Simulation summary

PET-OMat-S (machine-learned potential) predicts that the Pd3Ni(0001) surface (P63/mmc, hexagonal) (6.6 Å film) has a surface formation energy of 1.3 J m⁻².

HSE06 gives O substituting for S (2-fold site) in Tl4ZrS4 (C2/m) (1 in 12) (remark: doubtful: it includes the strain energy of another functional's geometry) a substitution energy of -1.7 eV.

r²SCAN gives BaSrIr2Rh4In8 (P2/m, monoclinic) an E_form of -0.4 eV per atom.

BEEF-vdW gives NbMo11Al4 (Amm2) a near-Fermi-level density of states (DOS, window half-width ≈ 0.4 eV) of 0.436 states/eV per atom.

r²SCAN gives BaSrTiSnO6 (F-43m, cubic) a computed band-gap energy of 3.5 eV.

GW (G0W0@PBE) gives the Y2Se3(010) surface (C2/c, monoclinic) (6.0 Å film) a computed band-gap energy of 3.9 eV.

GGA-PBEsol predicts that BaMnP (P4/nmm) (remark: without LO-TO splitting) has a top zone-centre optical mode of 390 cm^-1.

HSE06 gives the Ag4TeSe5(110) surface (I4/m, tetragonal) (6.2 Å film) (remark: doubtful: it includes the strain energy of another functional's geometry) a surface formation energy of 0.3 J m⁻².

SG4 predicts that Y2RhZn6 (P-3m1, trigonal) (remark: doubtful: it includes the strain energy of another functional's geometry) has an E_form of -0.4 eV per atom.

PBEsol0 gives a neutral Cs vacancy in CsGaSe2 (C2/c) (32-atom cell) a largest atomic spin magnetic moment of 0.083 μ_B.

r2SCAN+SOC gives Au2Ag2SnBi (I4mm, tetragonal) a near-Fermi-level density of states (DOS, window half-width ≈ 0.2 eV) of 0.336 states/eV per atom.

r²SCAN gives Fe substituting for Mo in WMoRh2Co4 (Amm2) (1 in 4) a near-Fermi-level density of states (DOS, window half-width ≈ 0.4 eV) of 0.657 states/eV per atom, an electron spin polarization in an energy window around EF of -20.74 %, a total spin moment per cell of 18.48 μ_B and a largest atomic spin magnetic moment of 3.211 μ_B.

HSE06 gives the RuNi3Al4(110) surface (P4/mmm, tetragonal) (4.2 Å film) a computed band-gap energy of 0.0 eV.

GGA-PBEsol gives the Bi3SbSe6(010) surface (P21/m, monoclinic) (4.1 Å film) an electron affinity χ of 3.8 eV.

GGA-PBEsol predicts that Cs2Mn3Te4 (Ibam, orthorhombic) (remark: not the ground state; doubtful: it relaxed to a cell whose proportions differ from the given one's by over 8%) has a largest atomic spin magnetic moment of 4.386 μ_B.

r²SCAN gives a (101) slab of Nb2Pt (about 12 Å thick, with V for the outermost Nb) a net magnetic moment μ of 0.2 μB/atom.